Simulation summary

At the HSE06 level, the (110) face of Sc<sub>2</sub>InAlN<sub>4</sub> (P4mm) (8.9 Å thick) shows a theoretical band gap of 2.06 eV.

At the HSEsol level, the (10-11) face of Ta<sub>2</sub>MoN<sub>3</sub> (P-62m) (9.7 Å thick) shows a theoretical band gap of 0.00 eV.

According to SOGGA11-X, ZnPb<sub>3</sub>S<sub>4</sub> (P-1) has a theoretical band gap of 2.77 eV.

At the r2SCAN level, SnGePt<sub>2</sub>O<sub>8</sub> (Immm) shows a theoretical band gap of 0.00 eV.

At the HSE06 level, BaAuGa (P2<sub>1</sub>3) shows a theoretical band gap of 0.00 eV.

According to HSE06, Hf<sub>3</sub>Pt<sub>2</sub>PdZnIn<sub>2</sub> (Amm2) has a theoretical band gap of 0.00 eV.

According to PBEsol, the (100) face of W<sub>2</sub>B<sub>3</sub> (Imm2) (9.1 Å thick) has a theoretical band gap of 0.00 eV.

Experimentally, bulk TiO2 (anatase, I41/amd) has a band gap of 3.2 eV (bulk). According to HSE12s, the (101) face of anatase titanium dioxide (14.0 Å thick) has a theoretical band gap of 4.31 eV.